Computed values

Formula; Symmetry; Case; Method; Remark; Result
MoSi2; I4/mmm; V on Si's site; PBEsol; not checked against measurements; "formation energy relative to the most stable V site in the extreme Mo-rich limit, where a native defect has zero formation energy 0.00 eV; formation energy relative to the most stable V site in the extreme Si-rich limit, where a native defect has zero formation energy 6.82 eV; relative formation energy of V (most stable site = 0) at chemical potentials midway between the two limits 2.51 eV"
orthorhombic titanium disilicide; No. 70; vanadium incorporated on the Ti sublattice, a < b < c axis setting; r2SCAN; not checked against measurements; "formation energy relative to the most stable V site in the extreme Ti-rich limit, where a native defect has zero formation energy 0.00 eV; formation energy relative to the most stable V site in the extreme Si-rich limit, where a native defect has zero formation energy 0.00 eV; relative formation energy of V (most stable site = 0) at chemical potentials midway between the two limits 0.00 eV"